Calculated properties

[r²SCAN+rVV10 with HSE06 band edges] Pnma Ca2Sn(001) on Fd-3m Si(100): VBO (Ca2Sn relative to Si) = 0.846 eV, CBO (Ca2Sn relative to Si) = 0.110 eV
[r²SCAN+rVV10 with HSE06 band edges] orthorhombic SrSi6N8(100)/orthorhombic ScAlO3(110) heterojunction: VBO (SrSi6N8 relative to ScAlO3) = 1.54 eV, CBO (SrSi6N8 relative to ScAlO3) = -0.550 eV
[r²SCAN+rVV10 with HSE06 band edges] cubic PbS(100)/tetragonal Ba2ZnN2(001) heterojunction, fit 2: VBO (PbS relative to Ba2ZnN2) = -0.814 eV, CBO (PbS relative to Ba2ZnN2) = -1.55 eV
[r²SCAN+rVV10 with HSE06 band edges] monoclinic Y2SiO5(10-1)/monoclinic HfO2(11-1) heterojunction: VBO (Y2SiO5 relative to HfO2) = -1.01 eV, CBO (Y2SiO5 relative to HfO2) = -0.115 eV
[r²SCAN+rVV10 with HSE06 band edges] trigonal Te(10-10)/pyrochlore La2Zr2O7(110) heterojunction: VBO (Te relative to La2Zr2O7) = 2.04 eV, CBO (Te relative to La2Zr2O7) = -3.09 eV
[r²SCAN+rVV10 with HSE06 band edges] F-43m CuI(110) on Pnnm RuP2(101), fit 2: VBO (CuI relative to RuP2) = -0.326 eV, CBO (CuI relative to RuP2) = 1.18 eV
[r²SCAN+rVV10 with HSE06 band edges] P2/c YTaO4(001) on R-3c Ga2O3(01-12): VBO (YTaO4 relative to Ga2O3) = -0.506 eV, CBO (YTaO4 relative to Ga2O3) = 0.492 eV
[r²SCAN+rVV10 with HSE06 band edges] rhombohedral CsICl2(11-20)/trigonal Ge2As2Te5(0001) heterojunction: VBO (CsICl2 relative to Ge2As2Te5) = -1.84 eV, CBO (CsICl2 relative to Ge2As2Te5) = 0.915 eV
[r²SCAN+rVV10 with HSE06 band edges] cubic Rb2Te(111)/tetragonal HfO2(101) heterojunction: VBO (Rb2Te relative to HfO2) = 2.32 eV, CBO (Rb2Te relative to HfO2) = -1.46 eV
[r²SCAN+rVV10 with HSE06 band edges] Fm-3m NaF(100) on Fm-3m Rb2TeCl6(100): VBO (NaF relative to Rb2TeCl6) = -2.79 eV, CBO (NaF relative to Rb2TeCl6) = 2.97 eV
[r²SCAN+rVV10 with HSE06 band edges] orthorhombic Sr2Si(100)/cubic LaAlO3(110) heterojunction: VBO (Sr2Si relative to LaAlO3) = 4.26 eV, CBO (Sr2Si relative to LaAlO3) = 0.184 eV
[r²SCAN+rVV10 with HSE06 band edges] rock-salt MgO(100)/zinc-blende AlSb(100) heterojunction, fit 2: VBO (MgO relative to AlSb) = -3.60 eV, CBO (MgO relative to AlSb) = 1.54 eV